Calculated properties

Q: What does r2SCAN meta-GGA give for Ba2ScHO3 (I4mm, tetragonal)?
A: The density is 5.22 g/cm³, the energy above competing phases is 12 meV/atom and the cohesive energy is 5.50 eV/atom.

Q: What does r2SCAN meta-GGA give for Li2PtAu (I4/mmm)?
A: The phonon-limited resistivity at 300 K is 4.0 μΩ cm.

Q: What does DFT (PBEsol) give for W3Be2B2 (Immm, orthorhombic)?
A: The coherence length without defects is 1106 nm, the product of λ and the phonons' mean square energy is 531 meV², the London penetration depth without defects is 45 nm and the logarithmic mean energy of the phonons that couple is 22.7 meV.

Task: estimate the a calculation of effective masses (r2SCAN on HSE06's structure, without spin-orbit coupling) result for SnSiO4 (I41/amd, tetragonal).
Answer: mean hole mass 2.42 mₑ, density-of-states mass of the electrons 0.31 mₑ, electron mass in the lightest direction 0.31 mₑ, electron mass in the heaviest direction 0.33 mₑ, electrons' distance to the next band at their edge 2.05 eV and density-of-states mass of the holes 3.01 mₑ

Task: estimate the DFT (PBEsol) result for RuGa2 (I4/mmm, tetragonal).
Answer: phonon-limited resistivity at 300 K along the best direction 22.49 μΩ cm, ratio of the highest to the lowest resistivity by direction 1.39, phonon-limited resistivity at 77 K by Ziman's formula 3.69 μΩ cm, rise of the phonon-limited resistivity with temperature at 300 K 0.37 % per K, Drude lifetime of the electrons at 300 K 39.2 fs and plasma energy in PBEsol 2.12 eV

Task: estimate the r2SCAN meta-GGA result for Mg2AuAl3 (R-3m, rhombohedral).
Answer: volume 17.9 Å³ per atom

Task: estimate the r2SCAN, of the electrons alone, at long wavelengths result for Zn2PoO3Br2 (Pccn).
Answer: refractive index 2.047 and birefringence 0.091

Q: What does HSE06 hybrid DFT give for Ag3PO4 (P-43n)?
A: The calculated band gap is 1.78 eV.